DFT results

| crystal | symmetry | method | binding energy of a hydrogen-like donor [meV] | orbital radius of a hydrogen-like donor [Å] | static permittivity that screens a point charge |
|---|---|---|---|---|---|
| monoclinic Hg3Ga2S6 | P2_1, no. 4 | r²SCAN | 14.3 | 35.4 | 14.3 |
| tetragonal CuGa2Al2Sb3Te2 | I-4m2, no. 119 | r²SCAN | 7.6 | 73.6 | 12.9 |
| monoclinic LiHgZn3InS6 | Pm, no. 6 | r²SCAN | 9.1 | 42.2 | 18.7 |
| monoclinic LiCa3YMg3SeS7 | Cm, no. 8 | r²SCAN | 44.8 | 10.9 | 14.5 |
| orthorhombic NaZr2N3 | Immm, no. 71 | r²SCAN | 1.0 | 86.0 | 81.5 |
| AcBiO2Te | Cmcm | r2SCAN+rVV10 | 11.8 | 20.7 | 28.4 |
| monoclinic ordered AgInTe1.5S0.5 | C2, no. 5 | r2SCAN+rVV10 | 7.8 | 77.1 | 11.9 |
| trigonal Na3Ga3(TeO6)(AsO4)2 | P321, no. 150 | GGA-PBEsol | 63.0 | 9.7 | 12.6 |
| rhombohedral CaCdSe2 | R-3m, no. 166 | r2SCAN+rVV10 | 8.62 | 47.8 | 17.4 |
| trigonal SiC | P-3m1, no. 164 | r²SCAN | 62.1 | 11.8 | 9.6 |
| Zn4In3Ga3As6Te4 | P1 | r2SCAN+rVV10 | 4.9 | 113.8 | 13.0 |
| monoclinic Pb2YSbO6 | P2/c, no. 13 | r²SCAN | 2.7 | 48.6 | 55.9 |
| cubic Cd2SiS4 | Fd-3m, no. 227 | r2SCAN+rVV10 | 13.5 | 37.0 | 14.4 |
| BaZrSeS2 | P4/mbm | r2SCAN+rVV10 | 1.3 | 73.0 | 69.3 |
| chalcopyrite In0.5Al0.5As | - | r²SCAN | 7.5 | 77.1 | 12.4 |
| KHg4Ga5Se6S6 | P1 | r²SCAN | 15.03 | 34.2 | 14.0 |